Simulation summary

With PET-OMat-S (machine-learned potential), we obtain for NiPd₂Co₅ [R3m] a formation energy per atom of 0.07 eV per atom.

With r²SCAN, we obtain for TaSi [P2₁3] a formation energy per atom of -0.45 eV per atom.

Calculations on Pd₅Fe₂ [C2/c] with HSE (remark: doubtful: it includes the strain energy of another functional's geometry) yield a formation energy per atom of -0.30 eV per atom.

Calculations on ZrAsS [Immm] with MS0 (remark: doubtful: it includes the strain energy of another functional's geometry) yield a formation energy per atom of -1.34 eV per atom.